Calculated properties

Fm-3m ZrN(100) on Pm-3m RbCaF3(110), fit 4 / r²SCAN+rVV10 / minimum distance across the interface d_min 2.15 Å / interface dipole (ID) 0.491 eV
Fm-3m PrH2(110) on P63/mmc Nb2GaC(0001) / r²SCAN+rVV10 / work of separation W_sep 2.07 J/m^2 / minimum distance across the interface d_min 2.02 Å / ΔΦ (PrH2 relative to Nb2GaC) -2.98 eV